{"formula": "amorphous InGaZnO₄ quenched at 270 K/ps", "case": "Zn atom (bonded to 4 O and 1 H; to 4 O without the defect; 1.72 Å from the defect) at an O vacancy holding two H (charge +2; as one H on metal and a hydroxyl; the missing O was bonded to 3 Zn; nearest metals Zn at 1.8 Å, Zn at 2.2 Å, Zn at 2.5 Å, Zn at 3.2 Å and In at 3.7 Å)", "xc": "LAK on r²SCAN geometries", "remark": "such values missed their lab check; a learned potential made the glass", "quadrupole coupling C_Q of ⁶⁷Zn [MHz]": 12.6}
{"formula": "bare monoclinic HfO2(-111)", "case": "C atom (bonded to 2 O, and to O and Hf of the surface) of intact adsorbed CO2, coverage 0.76 per nm²", "xc": "HSE06 ΔSCF on r²SCAN+rVV10 geometries", "remark": "not checked against measurements; less sure, as electrons probably drifted into a level that the hole pulls down", "core-level C 1s binding-energy shift (relative to C bonded to 2 O in gaseous CO2) [eV]": -2.80}
{"formula": "β-Si3N4(0001) with 6.0 OH and 6.0 NH per nm²", "case": "reaction O-[C4H12NSi]* + HfCl4 → O-HfCl3* + [C4H12NSi]Cl at a full inhibitor layer of bis(dimethylamino)dimethylsilane (bound by SiMe2(NMe2)2 + H* → SiC4H12N* + C2H7N; 2.0 per nm²), 1.50 nm² cell, gas at 10 Pa", "xc": "transition-state theory on r²SCAN+rVV10", "remark": "not checked against measurements; the slab has a lower form; with estimated vibrations", "log10 of the prefactor of the reaction from the adsorbed state in s⁻¹ (250 °C)": 13.1, "log10 of the rate constant of the reaction from the adsorbed state in s⁻¹ (250 °C)": -10.4}
{"formula": "amorphous In-Zn oxide (In:Zn = 1:1)", "case": "O atom (bonded to 1 In and 2 Zn; 2.22 Å from the defect) at an O vacancy (charge +2; the missing O was bonded to 3 In and 2 Zn; nearest metals In at 2.0 Å, In at 2.4 Å, Zn at 2.5 Å, Zn at 2.7 Å and In at 2.7 Å)", "xc": "LAK on r²SCAN geometries", "remark": "such values missed their lab check; a learned potential made the glass", "quadrupole coupling C_Q of ¹⁷O [MHz]": 3.80}
{"formula": "aqueous Si(OH)₃-CH₂SiH₃ + HF reaction (Si-C cleavage, SiC or SiCO cluster model)", "case": "4 more waters included explicitly, 1 mol dm⁻³ etchant, proceeds dissociatively", "xc": "r²SCAN-D4/SMD//B3LYP-D4", "remark": "this method missed its lab check", "Gibbs energy of the reactant complex relative to the separated reactants (25 °C) [kJ/mol]": 9.4, "Gibbs energy of the first transition state relative to the separated reactants (Si-C breaks and 2 H transfers, 25 °C) [kJ/mol]": 140.8, "Gibbs energy of the intermediate relative to the separated reactants (with the bond broken and nothing in its place, 25 °C) [kJ/mol]": 101.3, "Gibbs energy of the second transition state relative to the separated reactants (Si-F forms and 2 H transfers, 25 °C) [kJ/mol]": 124.7, "Gibbs energy of the product complex relative to the separated reactants (25 °C) [kJ/mol]": -85.3}
{"formula": "tetragonal (P42/nmc) Hf0.5Zr0.5O2 with Gd on 6.25% of the cation sites and compensating vacancies on 1.56% of the O sites", "case": "clamped to the polar phase's (001) plane at +3% biaxial strain, in its own lowest orientation, one quasi-random Hf15Zr15Gd2O63 cell", "xc": "r²SCAN+rVV10", "remark": "this method missed its lab check; the tetragonal cell is distorted, and is tetragonal only on average", "energy relative to the polar Pca21 film [meV per formula unit]": 65.4}
{"formula": "amorphous TiO₂ surface with an OH density of 4.1 nm⁻²", "case": "reaction O-H* + HfCl4 → O-HfCl3* + HCl at a full inhibitor layer of butanethiol (bound by BuSH + OH* → C4H9S* + H2O; 2.7 per nm²), less one molecule per cell,, surface cell area 1.46 nm², p = 10 Pa", "xc": "transition-state theory on HSE06-D3(BJ)//r²SCAN+rVV10", "remark": "not checked against measurements; an unconfirmed saddle; one patch of a glass that a learned potential made; the separated products may be too high; with estimated vibrations", "log10 of the net rate per site in s⁻¹, ignoring competing reactions (150 °C)": -1.5}
{"formula": "hydroxylated α-cristobalite SiO₂(101) (single silanols, 4.9 OH/nm²)", "case": "O atom (in C13H17HfO4; bonded to 2 O) of the adsorbed product of the step O-Hf(MeCp)2(OMe)* + O3 → O-Hf(MeCp)(OMe)(MeCpO3)* (earlier: Hf(MeCp)2Me(OMe) binds at O-H and loses Me as CH4), at a coverage of 0.61/nm²", "xc": "PBEsol ΔSCF on r²SCAN+rVV10 geometries", "remark": "not checked against measurements; the product may have lower forms; less sure, as electrons probably drifted into a level that the hole pulls down", "core-level O 1s binding-energy shift (relative to O bonded to 2 O in gaseous O3) [eV]": -7.10}